[r²SCAN+rVV10] clean monoclinic HfO₂(001) slab, surface Hf atom (bonded to 6 O; 0.8 Å below the adsorbate-free surface's top heavy atom) beside intact adsorbed iPrOH, coverage 0.95 × 10¹⁴ cm⁻² (remark: the surface is metastable, as it has a lower form; at best metastable, as a reacted form is lower; a bond of the surface opens): shortest Hf–O bond = 2.03 Å, largest bond length d(Hf–O) = 2.23 Å